First-principles data

transition-state theory on ωB97M-V//r2SCAN+rVV10 gives the reaction O-H* + Ta(NMe2)5 → O-Ta(NMe2)4* + HNMe2 (Ta(NMe2)5 = pentakis(dimethylamido)tantalum) at a full inhibitor layer of bis(dimethylamino)dimethylsilane (bound by SiMe2(NMe2)2 + H* → SiC4H12N* + C2H7N; 2.1 per nm²), less one molecule per cell, on a-SiO$_2$ slab with 4.1 surface OH per nm² (1.45 nm² cell, gas at 10 Pa) (remark: not checked against measurements; one patch of a glass that a learned potential made; the reference layer relaxed to a lower form; the slab has a lower form; with estimated vibrations) a log₁₀ of the net reaction rate per surface site (s⁻¹) at 150 °C, side reactions ignored of 3.8, a log₁₀ of the net reaction rate per surface site (s⁻¹) at 250 °C, side reactions ignored of 3.0 and a log₁₀ of the net reaction rate per surface site (s⁻¹) at 350 °C, side reactions ignored of 2.3.